First-principles data

atomic H adsorbed on Ir(111) precovered with 1.2 (MeCp) per nm², surface cell area 1.61 nm²; RPBE//rev-vdW-DF2 (remark: the same calculation in rev-vdW-DF2 missed its lab check on clean surfaces; the clean surface's cell may differ in width); adsorption energy penalty vs. the clean surface (positive = weaker binding): 0.10 eV
Mo(N(CH3)2)4 adsorbed on Mo(110) precovered with 11.4 Si per nm², 1.75 nm² cell; rev-vdW-DF2 (remark: this method missed its lab check on clean surfaces; includes a transfer of charge that depends on the cell, and is probably overstated; an adsorbed state may be short-lived; it binds differently on the clean surface); adsorption energy penalty vs. the clean surface (positive = weaker binding): 2.51 eV
atomic H adsorbed on Ru(10-15) precovered with 1.8 PhEt per nm², 1.69 nm² cell, PhEt: ethylbenzene; rev-vdW-DF2 (remark: this method missed its lab check on clean surfaces; the clean surface's cell may differ in width); adsorption energy penalty vs. the clean surface (positive = weaker binding): 0.00 eV
atomic Ni adsorbed on Al/Ni-terminated NiAl(110) precovered with 2.4 Ni(Cp) per nm², 1.64 nm² cell; r2SCAN+rVV10//rev-vdW-DF2 (remark: the same calculation in rev-vdW-DF2 missed its lab check on clean surfaces; the clean surface's cell may differ in width); adsorption energy penalty vs. the clean surface (positive = weaker binding): -0.53 eV
RuH2(PF3)2 adsorbed on aluminum-terminated RuAl(100) after deposition of 7.4 at./nm² of aluminum, surface cell area 1.07 nm²; RPBE//rev-vdW-DF2 (remark: the same calculation in rev-vdW-DF2 missed its lab check on clean surfaces; an adsorbed state may be short-lived); adsorption energy penalty vs. the clean surface (positive = weaker binding): 0.58 eV
Rh(acac)(CO)2 adsorbed on Rh(111) precovered with 10.2 Si per nm², 1.57 nm² cell, acac: acetylacetonate; RPBE//rev-vdW-DF2 (remark: the same calculation in rev-vdW-DF2 missed its lab check on clean surfaces; it binds differently on the clean surface); adsorption energy penalty vs. the clean surface (positive = weaker binding): -0.91 eV
cyclo[CCHCHCHCH] adsorbed on Si-terminated C54-TiSi2(111) precovered with 8.8 Si per nm², surface cell area 1.36 nm²; optB88-vdW//rev-vdW-DF2 (remark: the same calculation in rev-vdW-DF2 missed its lab check on clean surfaces; the surface itself rearranges); adsorption energy penalty vs. the clean surface (positive = weaker binding): 0.24 eV